Calculated properties

Zr6MoZn in I4/mmm was studied in r2SCAN meta-GGA, where its 4d orbital population per Zr atom (occupied states) equals 3.1, its normalized first moment of the occupied Zr 4d projected density of states about EF equals -1.38 eV, its 4d orbital population per Mo atom (occupied states) equals 5.6, its normalized first moment of the occupied Mo 4d projected density of states about EF equals -1.45 eV, its 3d orbital population per Zn atom (occupied states) equals 9.9 and its normalized first moment of the occupied Zn 3d projected density of states about EF equals -7.22 eV. Within r2SCAN meta-GGA, LiHgNpO5 in C2/c is found to have a 5d orbital population per Hg atom (occupied states) of 9.7, a mercury 5d band centre (filled states only, valence band top at zero) of -5.21 eV, a 6d orbital population per Np atom (occupied states) of 1.7, a neptunium 6d band centre (filled states only, valence band top at zero) of -3.52 eV, a 5f orbital population per Np atom (occupied states) of 3.5 and a neptunium 5f band centre (filled states only, valence band top at zero) of -2.18 eV. Within r²SCAN+rVV10, C2H6BF4N5 in P-1 is found to have a 2p orbital population per N atom (occupied states) of 3.6, a nitrogen 2p band centre (filled states only, valence band top at zero) of -5.83 eV, a 2p orbital population per F atom (occupied states) of 5.6 and a fluorine 2p band centre (filled states only, valence band top at zero) of -5.51 eV. Rb2AcSbTe4 in P2/m was studied in r²SCAN+rVV10, where its 4p orbital population per Rb atom (occupied states) equals 6.0, its rubidium 4p band centre (filled states only, valence band top at zero) equals -10.89 eV, its 6d orbital population per Ac atom (occupied states) equals 1.9, its 5f orbital population per Ac atom (occupied states) equals 0.4, its actinium 5f band centre (filled states only, valence band top at zero) equals -2.27 eV and its 5s orbital population per Sb atom (occupied states) equals 2.0. Within r2SCAN meta-GGA, Sr4Zn3 in R-3m is found to have a 3d orbital population per Zn atom (occupied states) of 10 and a normalized first moment of the occupied Zn 3d projected density of states about EF of -7.22 eV. Within r2SCAN meta-GGA, K(HF)2(AsF6) in C2/m is found to have a 1s orbital population per H atom (occupied states) of 0.3, a hydrogen 1s band centre (filled states only, valence band top at zero) of -4.84 eV, a 2p orbital population per F atom (occupied states) of 5.6 and a fluorine 2p band centre (filled states only, valence band top at zero) of -1.67 eV. CeScSi in I4/mmm was studied in r2SCAN meta-GGA, where its 5d orbital population per Ce atom (occupied states) equals 2.2, its normalized first moment of the occupied Ce 5d projected density of states about EF equals -1.63 eV, its 4f orbital population per Ce atom (occupied states) equals 1.1, its normalized first moment of the occupied Ce 4f projected density of states about EF equals -0.29 eV, its 3d orbital population per Sc atom (occupied states) equals 1.8 and its normalized first moment of the occupied Sc 3d projected density of states about EF equals -1.41 eV. La3PdAg3 in Imm2 was studied in r2SCAN meta-GGA, where its 4d orbital population per Ag atom (occupied states) equals 9.7 and its normalized first moment of the occupied Ag 4d projected density of states about EF equals -5.20 eV. CuClF in Pmmn was studied in r²SCAN+U+rVV10, where its 3d orbital population per Cu atom (occupied states) equals 9.2, its copper 3d band centre (filled states only, valence band top at zero) equals -3.07 eV, its 3p orbital population per Cl atom (occupied states) equals 5.4, its chlorine 3p band centre (filled states only, valence band top at zero) equals -1.75 eV, its 2p orbital population per F atom (occupied states) equals 5.7 and its fluorine 2p band centre (filled states only, valence band top at zero) equals -3.91 eV. Zr4ZnIn in C2/m was studied in r2SCAN meta-GGA, where its 4d orbital population per Zr atom (occupied states) equals 3.2, its normalized first moment of the occupied Zr 4d projected density of states about EF equals -1.24 eV, its 3d orbital population per Zn atom (occupied states) equals 9.9, its normalized first moment of the occupied Zn 3d projected density of states about EF equals -7.04 eV, its 5s orbital population per In atom (occupied states) equals 1.2 and its normalized first moment of the occupied In 5s projected density of states about EF equals -5.99 eV. Within r²SCAN+rVV10, TlSbO3 in P-31c is found to have a 5p orbital population per Sb atom (occupied states) of 1.1, an antimony 5p band centre (filled states only, valence band top at zero) of -5.32 eV, a 2p orbital population per O atom (occupied states) of 5.0 and an oxygen 2p band centre (filled states only, valence band top at zero) of -3.32 eV. Sc7Pd2Te2 in Imm2 was studied in r2SCAN meta-GGA, where its 3d orbital population per Sc atom (occupied states) equals 1.8, its normalized first moment of the occupied Sc 3d projected density of states about EF equals -1.64 eV, its 4d orbital population per Pd atom (occupied states) equals 9.2, its normalized first moment of the occupied Pd 4d projected density of states about EF equals -3.81 eV, its 5s orbital population per Te atom (occupied states) equals 1.7 and its normalized first moment of the occupied Te 5s projected density of states about EF equals -12.61 eV. Within r2SCAN meta-GGA, Cu3Se2F2 in P21/c is found to have a 3d orbital population per Cu atom (occupied states) of 9.5, a normalized first moment of the occupied Cu 3d projected density of states about EF of -2.50 eV, a 4p orbital population per Se atom (occupied states) of 4.6, a normalized first moment of the occupied Se 4p projected density of states about EF of -3.23 eV, a 2p orbital population per F atom (occupied states) of 5.7 and a normalized first moment of the occupied F 2p projected density of states about EF of -5.43 eV. Ca3LaTi4O12 in Pm was studied in r²SCAN+U, where its 2p orbital population per O atom (occupied states) equals 5.0 and its normalized first moment of the occupied O 2p projected density of states about EF equals -5.34 eV. C9H18N4O6 in P1 was studied in r²SCAN+rVV10, where its 2p orbital population per N atom (occupied states) equals 4.0 and its nitrogen 2p band centre (filled states only, valence band top at zero) equals -5.46 eV. Within r2SCAN meta-GGA, CrPaO5 in C2 is found to have a 2p orbital population per O atom (occupied states) of 4.6 and an oxygen 2p band centre (filled states only, valence band top at zero) of -2.85 eV.